Relaxed structures from a DFT study of gaseous PtCl2(PMe3); name: dichloro(trimethylphosphine)platinum

They can include metastable forms and fragments. An ion may have rearranged or come apart. Learned potentials proposed many of the starting structures.

The neutral form of PtCl2(PMe3) (3 C, 2 Cl, 9 H, 1 P and 1 Pt atoms, singlet), relaxed in ωB97X-D3(BJ):
16
pbc="F F F"
Pt 0.477 -2.21 0.475
Cl -0.838 -2.871 -1.266
Cl 1.84 -1.912 2.259
C 0.541 0.298 -1.627
P 0.044 -0.158 0.044
C 0.858 1.018 1.139
C -1.719 0.189 0.171
H 0.018 -0.353 -2.339
H 1.624 0.144 -1.733
H 0.296 1.355 -1.817
H 0.555 0.821 2.176
H 1.946 0.885 1.072
H 0.579 2.041 0.845
H -2.256 -0.465 -0.529
H -2.055 -0.031 1.193
H -1.911 1.247 -0.064

The cation of PtCl2(PMe3) (3 C, 2 Cl, 9 H, 1 P and 1 Pt atoms, charge +1, doublet), relaxed in ωB97X-D3(BJ):
16
pbc="F F F"
Pt 1.874 -0.004 -1.368
Cl 1.006 -1.064 -3.07
Cl 3.021 1.074 0.163
C -0.377 1.688 0.3
P 0.077 -0.005 -0.065
C -1.324 -0.803 -0.841
C 0.453 -0.885 1.448
H 0.43 2.185 0.854
H -0.57 2.23 -0.636
H -1.296 1.673 0.908
H -2.163 -0.753 -0.128
H -1.597 -0.283 -1.769
H -1.092 -1.852 -1.066
H -0.46 -0.913 2.064
H 1.257 -0.375 1.994
H 0.762 -1.913 1.212

The anion of PtCl2(PMe3) (3 C, 2 Cl, 9 H, 1 P and 1 Pt atoms, charge -1, doublet), relaxed in ωB97X-D3(BJ):
16
pbc="F F F"
Pt -0.019 -2.194 -0.773
Cl 0.039 -4.244 -1.923
Cl -0.487 -2.723 1.599
C 0.349 1.169 -1.453
P 0.025 -0.106 -0.178
C 1.267 0.32 1.088
C -1.51 0.519 0.584
H -0.421 1.093 -2.235
H 1.326 0.969 -1.917
H 0.344 2.187 -1.028
H 1.104 -0.354 1.941
H 2.271 0.126 0.682
H 1.191 1.373 1.407
H -2.325 0.454 -0.151
H -1.749 -0.149 1.424
H -1.406 1.559 0.935

The neutral form of PtCl(PMe3) (3 C, 1 Cl, 9 H, 1 P and 1 Pt atoms, doublet), relaxed in ωB97X-D3(BJ):
15
pbc="F F F"
Pt -1.055 -2.056 -0.878
Cl -2.03 -3.962 -1.697
C -1.132 1.286 -0.203
P -0.109 -0.212 -0.089
C 1.436 0.271 -0.915
C 0.353 -0.273 1.667
H -1.39 1.47 -1.256
H -0.605 2.163 0.202
H -2.066 1.13 0.357
H 1.854 1.191 -0.479
H 2.169 -0.544 -0.817
H 1.241 0.43 -1.985
H -0.544 -0.465 2.273
H 0.817 0.671 1.992
H 1.06 -1.1 1.828

The cation of PtCl(PMe3) (3 C, 1 Cl, 9 H, 1 P and 1 Pt atoms, charge +1, singlet), relaxed in ωB97X-D3(BJ):
15
pbc="F F F"
Pt -0.793 -2.319 -0.14
Cl -1.323 -1.974 -2.23
C -1.364 0.929 -0.209
P -0.068 -0.275 0.067
C 1.302 0.069 -1.034
C 0.505 -0.127 1.767
H -1.714 0.853 -1.248
H -0.963 1.937 -0.022
H -2.206 0.735 0.47
H 1.673 1.087 -0.837
H 2.108 -0.658 -0.864
H 0.959 -0.009 -2.074
H -0.322 -0.305 2.47
H 0.884 0.896 1.922
H 1.322 -0.837 1.961

The anion of PtCl(PMe3) (3 C, 1 Cl, 9 H, 1 P and 1 Pt atoms, charge -1, singlet), relaxed in ωB97X-D3(BJ):
15
pbc="F F F"
Pt -1.171 2.169 -0.205
Cl -2.276 4.225 -0.394
C -1.178 -1.214 0.149
P -0.174 0.32 -0.031
C 0.931 -0.222 -1.403
C 0.983 0.072 1.382
H -1.811 -1.116 1.043
H -0.556 -2.122 0.233
H -1.843 -1.303 -0.724
H 1.402 -1.202 -1.206
H 0.34 -0.277 -2.33
H 1.712 0.54 -1.547
H 1.45 -0.929 1.378
H 1.765 0.844 1.335
H 0.426 0.216 2.32
